Computed values

r2SCAN+rVV10 run on Cs2NaTaTe4 (P-1) finished: Wulff-averaged surface energy = 0.18 J m⁻², Wulff area ratio A_{hkl}/A_total for the dominant form = 29 %, particle flatness (Wulff model) = 1.19, elongation of the Wulff polyhedron = 1.64, degree of sphericity of the equilibrium crystal habit = 0.87, nanoparticle formation energy (size 5 nm) = -0.860 eV atom⁻¹
r2SCAN+U run on Rb2Ba4Mn5TeO18 (P-3m1) finished: Wulff-averaged surface energy = 0.58 J m⁻², Wulff area ratio A_{hkl}/A_total for the dominant form = 72 %, particle flatness (Wulff model) = 1, elongation of the Wulff polyhedron = 2.86, degree of sphericity of the equilibrium crystal habit = 0.82, nanoparticle formation energy (size 5 nm) = -2.155 eV atom⁻¹
r2SCAN meta-GGA run on Ti9O17 (Cm) finished: Wulff-averaged surface energy = 0.68 J m⁻², Wulff area ratio A_{hkl}/A_total for the dominant form = 44 %, particle flatness (Wulff model) = 1.83, elongation of the Wulff polyhedron = 1.32, degree of sphericity of the equilibrium crystal habit = 0.81, nanoparticle formation energy (size 5 nm) = -3.192 eV atom⁻¹
r2SCAN meta-GGA run on Zr4Si5Se (Cmcm) finished: Wulff-averaged surface energy = 0.62 J m⁻², Wulff area ratio A_{hkl}/A_total for the dominant form = 73 %, particle flatness (Wulff model) = 5.31, elongation of the Wulff polyhedron = 1.04, degree of sphericity of the equilibrium crystal habit = 0.60, nanoparticle formation energy (size 5 nm) = -0.801 eV atom⁻¹
r2SCAN meta-GGA run on Zr4Pb2C3 (R-3m) finished: Wulff-averaged surface energy = 0.56 J m⁻², Wulff area ratio A_{hkl}/A_total for the dominant form = 71 %, particle flatness (Wulff model) = 5.22, elongation of the Wulff polyhedron = 1, degree of sphericity of the equilibrium crystal habit = 0.58, nanoparticle formation energy (size 5 nm) = -0.637 eV atom⁻¹
r2SCAN+rVV10 run on Sc2Te3 (R-3m) finished: Wulff-averaged surface energy = 0.33 J m⁻², Wulff area ratio A_{hkl}/A_total for the dominant form = 65 %, particle flatness (Wulff model) = 4.02, elongation of the Wulff polyhedron = 1, degree of sphericity of the equilibrium crystal habit = 0.68, nanoparticle formation energy (size 5 nm) = -1.276 eV atom⁻¹
r2SCAN+rVV10 run on HfTi2O6 (I4_1/amd) finished: Wulff-averaged surface energy = 0.93 J m⁻², Wulff area ratio A_{hkl}/A_total for the dominant form = 92 %, particle flatness (Wulff model) = 1, elongation of the Wulff polyhedron = 1.41, degree of sphericity of the equilibrium crystal habit = 0.85, nanoparticle formation energy (size 5 nm) = -3.392 eV atom⁻¹
r2SCAN meta-GGA run on Li2Si2O5 (P2/c) finished: Wulff-averaged surface energy = 0.61 J m⁻², Wulff area ratio A_{hkl}/A_total for the dominant form = 44 %, particle flatness (Wulff model) = 1.03, elongation of the Wulff polyhedron = 3.02, degree of sphericity of the equilibrium crystal habit = 0.75, nanoparticle formation energy (size 5 nm) = -2.761 eV atom⁻¹
r2SCAN+rVV10 run on CsSc16Hf6Te36 (P2/m) finished: Wulff-averaged surface energy = 0.22 J m⁻², Wulff area ratio A_{hkl}/A_total for the dominant form = 72 %, particle flatness (Wulff model) = 4.89, elongation of the Wulff polyhedron = 1.08, degree of sphericity of the equilibrium crystal habit = 0.60, nanoparticle formation energy (size 5 nm) = -1.194 eV atom⁻¹
r2SCAN meta-GGA run on Hf2Ge2AsTe (P4mm) finished: Wulff-averaged surface energy = 0.71 J m⁻², Wulff area ratio A_{hkl}/A_total for the dominant form = 54 %, particle flatness (Wulff model) = 2.39, elongation of the Wulff polyhedron = 1, degree of sphericity of the equilibrium crystal habit = 0.76, nanoparticle formation energy (size 5 nm) = -0.576 eV atom⁻¹
r2SCAN meta-GGA run on YAgSb2 (P4/nmm) finished: Wulff-averaged surface energy = 0.72 J m⁻², Wulff area ratio A_{hkl}/A_total for the dominant form = 40 %, particle flatness (Wulff model) = 1.1, elongation of the Wulff polyhedron = 1, degree of sphericity of the equilibrium crystal habit = 0.95, nanoparticle formation energy (size 5 nm) = -0.564 eV atom⁻¹
r2SCAN meta-GGA run on NaCa3Dy2Ru6Si6 (P4mm) finished: Wulff-averaged surface energy = 0.68 J m⁻², Wulff area ratio A_{hkl}/A_total for the dominant form = 72 %, particle flatness (Wulff model) = 4.85, elongation of the Wulff polyhedron = 1, degree of sphericity of the equilibrium crystal habit = 0.62, nanoparticle formation energy (size 5 nm) = -0.596 eV atom⁻¹
r2SCAN meta-GGA run on NaYRu3Si3 (P4/nmm) finished: Wulff-averaged surface energy = 0.58 J m⁻², Wulff area ratio A_{hkl}/A_total for the dominant form = 81 %, particle flatness (Wulff model) = 7.71, elongation of the Wulff polyhedron = 1, degree of sphericity of the equilibrium crystal habit = 0.50, nanoparticle formation energy (size 5 nm) = -0.599 eV atom⁻¹
DFT-LDA run on Y23Ir20 (P-3m1) finished: Wulff-averaged surface energy = 1.24 J m⁻², Wulff area ratio A_{hkl}/A_total for the dominant form = 48 %, particle flatness (Wulff model) = 1.76, elongation of the Wulff polyhedron = 1, degree of sphericity of the equilibrium crystal habit = 0.84, nanoparticle formation energy (size 5 nm) = -0.551 eV atom⁻¹
r2SCAN+rVV10 run on La2GeTe (P4_2/mmc), face: (0 0 1) finished: Wulff-averaged surface energy = 0.70 J m⁻², Wulff area ratio A_{hkl}/A_total for the dominant form = 55 %, particle flatness (Wulff model) = 1, elongation of the Wulff polyhedron = 1, degree of sphericity of the equilibrium crystal habit = 0.83, nanoparticle formation energy (size 5 nm) = -1.272 eV atom⁻¹
r2SCAN meta-GGA run on CsScF4 (P-62m) finished: Wulff-averaged surface energy = 0.26 J m⁻², Wulff area ratio A_{hkl}/A_total for the dominant form = 65 %, particle flatness (Wulff model) = 1, degree of sphericity of the equilibrium crystal habit = 0.89